Within DFT-HSE06, NiBr2Cl2 (P-3m1) is found to have a calculated least direct gap of 1.23 eV. Within r²SCAN+rVV10, LaPdSbO6 (P312) is found to have a density of 6.25 g/cm³, an energy above competing phases of -30 meV/atom and a cohesive energy of 5.13 eV/atom.